Crystal  Case  Theory  Remark  Result
gas-phase ligand exchange Rh(acac)(cod) + SiH2Cl2 → Rh(cod)Cl + SiH2ClOC(CH3)(CHC(CH3)(O))  acac: acetylacetonate, cod: 1,5-cyclooctadiene  r²SCAN-D4//ωB97X-D3(BJ)  not checked against measurements; the saddle lies below the separated products  activation enthalpy at 298 K (from separated reactants, singlet path) 53.3 kJ/mol
gas-phase reaction WCl5 + NH3 → WCl4(NH2) + HCl  -  PBE0-D3(BJ)  not checked against measurements; spin-orbit coupling is treated only roughly; the barrier from the reactants' complex may be much higher  activation enthalpy at 298 K (one step, from separated reactants) 11.2 kJ/mol; activation entropy at 298 K and 1 bar (one step, from separated reactants) -148 J/(mol K)
vapor-phase conversion of SnCl4 and CH3 into SnCl3 and CH3Cl by an abstraction mechanism  -  ωB97M-V//ωB97X-D3(BJ)  this method missed its lab check on activation energies  activation enthalpy at 298 K (from separated reactants, doublet path) 50.8 kJ/mol
gas-phase silylation MoO2(acac)2 + Si2H6 → MoO2(SiH3)(acac) + SiH3OC(CH3)(CHC(CH3)(O))  acac: acetylacetonate  PW6B95-D3(BJ)//ωB97X-D3(BJ)  not checked against measurements; part of the path wasn't followed, so the barrier may be higher  activation enthalpy at 298 K (from separated reactants, singlet path) 157.6 kJ/mol
gas-phase reaction ScBr3 + HCOOH → Sc(HCOO)Br2 + HBr  -  r²SCAN-D4//ωB97X-D3(BJ)  the same calculation in ωB97M-V missed its lab check on activation energies; the saddle lies below the separated products  activation enthalpy at 298 K (from separated reactants, singlet path) -72.2 kJ/mol
gas-phase reaction Al(C2H5)2(EtCp) → Al(C2H5)2(CH3) + cyclo[C(CH2)CHCHCHCH]  -  r²SCAN-D4//PBE0-D3(BJ)  the same calculation in ωB97M-V missed its lab check on main-group barriers; a bond opens before this saddle, over an unknown barrier  activation enthalpy at 298 K (one step) 169.3 kJ/mol
gas-phase silylation WH2Cp2 + SiH4 → WH2(SiH3)Cp + CpH  -  ωB97M-V//ωB97X-D3(BJ)  not checked against measurements; the saddle lies below the separated products; part of the path wasn't followed, so the barrier may be higher; strong spin-orbit coupling is left out  activation enthalpy at 298 K (from separated reactants, triplet path) 249.1 kJ/mol
gas-phase reaction TiEt4 + HF → TiEt3F + C2H6  -  ωB97M-V  not checked against measurements; the reactants first form a complex; the barrier from the reactants' complex may be much higher  activation enthalpy at 298 K (one step, from separated reactants) -13.1 kJ/mol; Gibbs energy of activation at 298 K and 1 bar (one step, from separated reactants) 36 kJ/mol; Gibbs energy of activation at 500 K and 1 bar (one step, from separated reactants) 68 kJ/mol; Gibbs energy of activation at 700 K and 1 bar (one step, from separated reactants) 100 kJ/mol; activation entropy at 298 K and 1 bar (one step, from separated reactants) -164 J/(mol K)
gas-phase reaction Ir(MeCp)(chd) → IrH(chd) + cyclo[C(CH2)CHCHCHCH]  chd: 1,3-cyclohexadiene  CCSD(T)//PBE0-D3(BJ)  the same calculation in ωB97M-V missed its lab check on main-group barriers; the saddle lies below the separated products; a bond opens before this saddle, over an unknown barrier  activation enthalpy at 298 K (one step) 204.0 kJ/mol
gas-phase reaction WOCl4 + NH3 → WOCl3(NH2) + HCl  -  PBE0-D3(BJ)  not checked against measurements; the barrier from the reactants' complex may be much higher  activation enthalpy at 298 K (one step, from separated reactants) 54.5 kJ/mol; activation entropy at 298 K and 1 bar (one step, from separated reactants) -143 J/(mol K)
formation of Nb((CH3)3CNH)(N(CH3)2)3(SiH3) from Nb((CH3)3CN)(N(CH3)2)3 and SiH4 in the gas phase  -  PBE0-D3(BJ)//ωB97X-D3(BJ)  not checked against measurements  activation enthalpy at 298 K (from separated reactants, singlet path) 104.9 kJ/mol
the gas-phase reaction Si(CH3)3(NHSi(CH3)3) + SiH(NH2)3 → SiH(CH3)3 + Si(CH3)3(NHSi(NH2)3)  second reactant: a molecular model of a hydride on nitride; surface modeled: silicon nitride  PW6B95-D3(BJ)//ωB97X-D3(BJ)  not checked against measurements  activation enthalpy at 298 K (from separated reactants, singlet path) 121.5 kJ/mol
gas-phase reaction As(OtBu)3 → As(OH)(OtBu)2 + Me2C=CH2  -  r²SCAN-D4//PBE0-D3(BJ)  not checked against measurements  activation enthalpy at 298 K (one step) 192.9 kJ/mol
gas-phase reaction SiH2Cl2 + HI → SiHCl2I + H2  -  CCSD(T)//ωB97X-D3(BJ)  the same calculation in ωB97M-V missed its lab check on activation energies; its basis overbinds saddles with such heavy atoms, so the barrier is probably too low  activation enthalpy at 298 K (from separated reactants, singlet path) 165.3 kJ/mol
gas-phase reaction SiH2(NEt2)2 + NH3 → SiH(NH2)(NEt2)2 + H2  -  CCSD(T)//PBE0-D3(BJ)  not checked against measurements; the barrier from the reactants' complex may be much higher  activation enthalpy at 298 K (one step, from separated reactants) 143.1 kJ/mol
gas-phase reaction Sb(iBu)3 → SbH(iBu)2 + Me2C=CH2  -  CCSD(T)//PBE0-D3(BJ)  not checked against measurements  activation enthalpy at 298 K (one step) 246.0 kJ/mol
gas-phase reaction RuF5 + H2 → RuHF4 + HF  -  ωB97M(2)//PBE0-D3(BJ)  not checked against measurements; oxidative addition wasn't searched  activation enthalpy at 298 K (one step, from separated reactants) 48.1 kJ/mol
gas-phase reaction SiH3(NiPr2) + HF → SiH3F + HNiPr2  -  ωB97M-V//PBE0-D3(BJ)  not checked against measurements; the barrier from the reactants' complex may be much higher  activation enthalpy at 298 K (one step, from separated reactants) 5.2 kJ/mol; Gibbs energy of activation at 298 K and 1 bar (one step, from separated reactants) 54 kJ/mol; Gibbs energy of activation at 500 K and 1 bar (one step, from separated reactants) 87 kJ/mol; Gibbs energy of activation at 700 K and 1 bar (one step, from separated reactants) 120 kJ/mol
gas-phase reaction Hf(CH3)2Cp2 + SiF(OSiH3)3 → Hf(CH3)Cp2F + Si(CH3)(OSiH3)3  second reactant: a molecular model of a fluoride; surface modeled: silica  r²SCAN-D4//ωB97X-D3(BJ)  not checked against measurements  activation enthalpy at 298 K (from separated reactants, singlet path) 79.5 kJ/mol
gas-phase reaction Zr(NEtMe)4 → Zr(NHMe)(NEtMe)3 + C2H4  -  r²SCAN-D4//PBE0-D3(BJ)  not checked against measurements  activation enthalpy at 298 K (one step) 255.4 kJ/mol
gas-phase reaction Sb(NHtBu)3 → Sb(NH2)(NHtBu)2 + Me2C=CH2  -  r²SCAN-D4//PBE0-D3(BJ)  not checked against measurements  activation enthalpy at 298 K (one step) 258.0 kJ/mol
gas-phase reaction Ta(CH3O)5 → Ta(CH3O)3(HCHO) + CH3OH  -  RPBE//PBE0-D3(BJ)  the same calculation in ωB97M-V missed its lab check on main-group barriers  activation enthalpy at 298 K (one step) 176.9 kJ/mol
gas-phase addition reaction of MoOF4 with SiH2Cl2 giving Mo(SiH2ClO)ClF4  -  r²SCAN-D4//ωB97X-D3(BJ)  not checked against measurements  activation enthalpy at 298 K (from separated reactants, singlet path) 93.8 kJ/mol
gas-phase reaction Al(EtCp)Cl2 → Al(CH3)Cl2 + cyclo[C(CH2)CHCHCHCH]  -  RPBE//PBE0-D3(BJ)  the same calculation in ωB97M-V missed its lab check on main-group barriers; a bond opens before this saddle, over an unknown barrier  activation enthalpy at 298 K (one step) 175.9 kJ/mol